First-principles data

## unsupported 8-cation-layer (011) slab cleaved from ferroelectric o-ZrO₂ (Pca21), polar axis c, with 1 × (F⁻ added on the positive face and O replaced by F on the negative face) per 38 Å² cell
HSE06 on r²SCAN+rVV10 geometries results
remark: not checked against measurements; the bare film is only metastable
energy change relative to the clean slab per surface charge pair added, with HF uptake and H₂O release (negative if favourable): -3.542 eV
Δ(E_vac − E_VBM) relative to the bare film (bulk VBM, mean of the two faces): 1.38 eV

## substrate-free Hf₀.₅Zr₀.₅O₂ film 6 cation layers thick, cut parallel to the (001) plane of the antipolar Pbca crystal, indexed on a 10.0 × 5.2 × 5.1 Å cell, Hf and Zr in alternate planes, with 5 H2O taken up on each face per 53 Å² cell
PBEsol on r²SCAN+rVV10 geometries results
remark: the same calculation in r2SCAN+rVV10 missed its lab check; the bare film is only metastable
reaction energy per H₂O taken up by the bare film (negative if exothermic): -1.479 eV